DFT results

With r2SCAN, we obtain for an In atom (bonded to 6 O; 3.87 Å from the defect) at an O vacancy holding one H (charge +1; as H on metal; the missing O was bonded to 1 Ga and 3 Zn; nearest metals Zn at 1.8 Å, Zn at 1.9 Å, Zn at 2.6 Å, Ga at 3.0 Å and In at 3.4 Å) in non-crystalline InGaZnO4 (remark: not checked against measurements; a learned potential made the glass; without the cell's charged background, about 0.2 eV higher per unit of positive charge; with the core hole its sign may differ) an initial-state ΔBE(In 1s) vs. the In mean in the defect-free film of -0.08 eV and an initial-state In 1s core-level binding energy shift relative to the same atom in the defect-free structure of -0.03 eV.